Computed values

[r2SCAN+rVV10] clean (110) surface of InP, etch step *In + *PH2 + HBr(g) → *In-Br + PH3(g) (HBr turning PH2 into PH3; once the site has reacted with 2 HBr), 1.47 nm² cell (remark: the reference surface relaxed to a lower form): QTAIM charge of the reacting P atom in the transition state = 0.69 e, QTAIM charge of the reacting Br atom in the transition state = -0.12 e, QTAIM charge of the reacting H atom in the transition state = 0.14 e